Calculated properties

* (001) Rh surface (Fm-3m), 5.7 Å film: DFT (LDA) density of states within about 0.2 eV of the Fermi level 1.587 states/eV per atom
* VO2(R), (001) slab, 5.7 Å film: DFT-PBE density of states within about 0.2 eV of the Fermi level 0.501 states/eV per atom, spin polarisation near the Fermi level 99.22 %, largest spin moment on one atom 0.835 μB
* (110) MoGeSi surface (I4mm), 4.6 Å film: DFT-PBE density of states within about 0.2 eV of the Fermi level 0.768 states/eV per atom
* NbPS (Immm), (001) surface, 11.9 Å film: r2SCAN+rVV10 density of states within about 0.2 eV of the Fermi level 0.297 states/eV per atom
* (110) TaReS2Te2 surface (Imm2), 10.2 Å film: DFT-PBEsol density of states within about 0.2 eV of the Fermi level 0.476 states/eV per atom
* (110) MnNiAl2 surface (P4/mmm), 7.8 Å film: DFT-PBE density of states within about 0.2 eV of the Fermi level 0.531 states/eV per atom, spin polarisation near the Fermi level -17.65 %, largest spin moment on one atom 2.671 μB
* (11-20) Zr2CS MAX phase surface (P6_3/mmc), 8.5 Å film: DFT-PBEsol density of states within about 0.2 eV of the Fermi level 0.467 states/eV per atom
* CoCu (P-6m2): DFT-PBEsol density of states within about 0.2 eV of the Fermi level 1.052 states/eV per atom, mean Fermi velocity 3.036 10⁵ m/s, spin polarisation near the Fermi level -66.78 %, shear modulus (Hill average) 72.23 GPa, Young's modulus (Hill average) 192.7 GPa, elastic constant C11 324.5 GPa